First-principles data

Q: What does ωB97M-V//ωB97X-D3(BJ) give for gaseous TiCl4(PH3) (name: tetrachloro(phosphine)titanium) (remark: not checked against measurements; DFT may falsely share the charge between the ion's pieces)?
A: The adiabatic IE to a weakly bound cationic complex of fragments is 9.32 eV.

Q: What does dielectric-dependent range-separated hybrid r2SCAN give for C adatom on freestanding monolayer 1T-HfS2 (remark: the same atoms are lower as another defect; such values missed their lab check)?
A: The (+2/+1) thermodynamic transition level above the valence band edge is 0.83 eV, the (+2/+1) thermodynamic transition level below the conduction band edge is 2.22 eV, the (+2/+1) charge transition level relative to the vacuum level is -6.66 eV, the (+1/0) thermodynamic transition level above the valence band edge is 1.39 eV, the (+1/0) thermodynamic transition level below the conduction band edge is 1.66 eV and the (+1/0) charge transition level relative to the vacuum level is -6.10 eV.

Q: What does r2SCAN + Landauer transport give for Co at the Σ11 (113)[1-10] symmetric tilt grain boundary in fcc Cu (substituting for Cu, 4.72 solute atoms per nm²) (remark: this method missed its lab check on pure metals' clean boundaries; the solute hardly binds there; the solute's site lies off the boundary plane; the functionals differ widely on the added resistance; what a magnetic solute adds depends strongly on the functional; may not be converged)?
A: The additional specific resistance due to the solute is 0.0727 fΩ m², the specific resistance is 0.138 fΩ m², the ⟨R⟩, average electron reflection probability is 13.5 % and the area-normalized Landauer conductance is 0.9810 ×10¹⁵ S/m².

Q: What does optB88-vdW//r2SCAN+rVV10 give for the reaction Ru(dmbd)(CO)3 → Ru(dmbd)(CO)2* + CO* (Ru(dmbd)(CO)3 = tricarbonyl(2,3-dimethylbutadiene)ruthenium) at a full inhibitor layer of butylphosphonic acid (bound by BuPO3H2 → PC4H10O3* + ½ H2; 5.7 per nm²), less one molecule per cell, on bare Ru(0001) (1.57 nm² cell) (remark: not checked against measurements; the reference layer relaxed to a lower form; the top may be a constrained point on the way into the layer)?
A: The E_TS − E(separated reactants) is 2.38 eV.

Q: What does RPBE-D3//r2SCAN+rVV10 give for N2(ads) on bare monoclinic-phase HfO2(-111) (0.76 intact molecules per nm²)?
A: The adsorption energy (negative if bound) is -0.23 eV.

Task: estimate the scalar-relativistic MP2 result for a pair of neutral Rh and Te atoms in vacuum (pair energy minus the sum of the isolated-atom energies, lowest state found) (remark: not checked against measurements).
Answer: pair interaction energy at an interatomic distance of 1.8 Å 2.413 eV, pair interaction energy at an interatomic distance of 2 Å -1.749 eV and pair interaction energy at an interatomic distance of 2.2 Å -3.091 eV

Q: What does PBEsol give for the Σ43 (335)[1-10] symmetric tilt grain boundary in fluorite CoSi2 (remark: not checked against measurements; may include another fault beside the boundary; a lower structure may exist; may depend on the cell's size)?
A: The grain boundary energy is 1.052 J/m².

Q: What does HSE06 on r2SCAN geometries give for an In atom (bonded to 6 O at 2.05 to 2.34 Å) in InGaZnO4 with an amorphous structure (quenched structure 5, no defects) (remark: such values missed their lab check, which had only other elements; a learned potential made the glass; the sign means little, as η is near 1)?
A: The quadrupole coupling constant C_Q of ¹¹⁵In is -283 MHz.

Q: What does HSE06 give for C replacing O in amorphous Al2O3 between molybdenum (110) electrodes (at interface 1, in the electrode monolayer next to the oxide, with 1 Al–defect and 3 Mo–defect bonds, 8.9×10¹³ cm⁻²) (remark: one site in one model; the defect moves or rebonds away from this site)?
A: The QTAIM atomic charge of C is -1.45 e.

Task: estimate the ωB97X-D3(BJ) result for gaseous SiClBrI2 (name: bromochlorodiiodosilane).
Answer: zero-point energy 0.148 eV, ω_min (harmonic) 75 1/cm and maximum harmonic wavenumber ν̃_max 594 1/cm

Task: estimate the r2SCAN result for wurtzite-type AlN with scandium substituted on 33.3% of the cation sites (cell and ions relaxed to zero stress, single Al32Sc16N48 SQS cell).
Answer: unit-cell parameter a 3.264 angstrom and c-axis lattice parameter 5.015 angstrom

Task: estimate the HSE06 result for N on O's site in amorphous In-Zn oxide (In:Zn = 1:5) (at an O site originally bonded to Zn at 1.94 Å, In at 2.09 Å, In at 2.25 Å) (remark: a learned potential made the glass; not checked against measurements, and a related check on crystals missed; a single hole may be bound too weakly; one site in one model; may include the glass's own relaxation).
Answer: (+1/0) thermodynamic transition level below the conduction band edge -0.13 eV, (0/-1) thermodynamic transition level below the conduction band edge 0.73 eV, (+1/0) thermodynamic transition level above the valence band edge 2.25 eV and (0/-1) thermodynamic transition level above the valence band edge 1.39 eV